| crystal | method | remark | result |
|---|---|---|---|
| gas-phase reaction SiH3N(CH3)2 + In(CH3)3 → SiH2(CH3)(N(CH3)2) + InH(CH3)2 | ωB97M-V//ωB97X-D3(BJ) | not checked against measurements | activation enthalpy at 298 K (from separated reactants, singlet path) 84.7 kJ/mol |
| the gas-phase addition Mo((CH3)3CN)2Cl2 + HCl → Mo((CH3)3CNH)((CH3)3CN)Cl3 | ωB97M-V//ωB97X-D3(BJ) | not checked against measurements | activation enthalpy at 298 K (from separated reactants, singlet path) 11.2 kJ/mol |
| reaction of SiH2Cl2 with CH3CH2OH to form SiH2ClOCH2CH3 and HCl in the gas phase | r2SCAN-D4//ωB97X-D3(BJ) | the same calculation in ωB97M-V missed its lab check on activation energies; part of the path wasn't followed, so the barrier may be higher | activation enthalpy at 298 K (from separated reactants, singlet path) 21.2 kJ/mol |
| gas-phase formation of V(SiCl3)Cl3 and HCl from VCl4 and SiHCl3 by silylation | r2SCAN-D4//ωB97X-D3(BJ) | not checked against measurements; spin-contaminated | activation enthalpy at 298 K (from separated reactants, doublet path) 169.5 kJ/mol |
| the gas-phase protolysis Ta(CH3O)2I3 + CH3OH → Ta(CH3O)3I2 + HI | r2SCAN-D4//ωB97X-D3(BJ) | the same calculation in ωB97M-V missed its lab check on activation energies | activation enthalpy at 298 K (from separated reactants, singlet path) -8.0 kJ/mol |
| the gas-phase abstraction Co(EtCp)2 + OH → Co(cyclo[C(CH2CH2)CHCHCHCH])(EtCp) + H2O | r2SCAN-D4//ωB97X-D3(BJ) | the same calculation in ωB97M-V missed its lab check on activation energies | activation enthalpy at 298 K (from separated reactants, triplet path) -32.1 kJ/mol |
| reaction of NbCl4F with HF to form NbCl3F2 and HCl in the gas phase | ωB97M-V//ωB97X-D3(BJ) | this method missed its lab check on activation energies | activation enthalpy at 298 K (from separated reactants, singlet path) -2.7 kJ/mol |
| the gas-phase addition WO2Cl2 + HBr → WO(OH)BrCl2 | r2SCAN-D4//ωB97X-D3(BJ) | not checked against measurements; part of the path wasn't followed, so the barrier may be higher | activation enthalpy at 298 K (from separated reactants, singlet path) 19.9 kJ/mol |
| the gas-phase ligand exchange WH2(CH3)4 + SiH4 → WH3(CH3)3 + SiH3CH3 | ωB97M-V//ωB97X-D3(BJ) | not checked against measurements; part of the path wasn't followed, so the barrier may be higher | activation enthalpy at 298 K (from separated reactants, singlet path) 38.2 kJ/mol |
| the gas-phase protolysis Al(C2H5)(OH)2 + H2O → Al(OH)3 + C2H6 | r2SCAN-D4//ωB97X-D3(BJ) | the same calculation in ωB97M-V missed its lab check on activation energies | activation enthalpy at 298 K (from separated reactants, singlet path) -25.0 kJ/mol |
| gas-phase formation of TaH3I2 and AlH2I from TaH2I3 and AlH3 via ligand exchange | ωB97M-V//ωB97X-D3(BJ) | not checked against measurements; the saddle lies below the separated products | activation enthalpy at 298 K (from separated reactants, singlet path) -112.6 kJ/mol |
| reaction of MoCl4F with HF to form MoCl3F2 and HCl in the gas phase | CCSD(T)//ωB97X-D3(BJ) | the same calculation in ωB97M-V missed its lab check on activation energies; its basis overbinds saddles with such heavy atoms, so the barrier is probably too low | activation enthalpy at 298 K (from separated reactants, doublet path) 16.8 kJ/mol |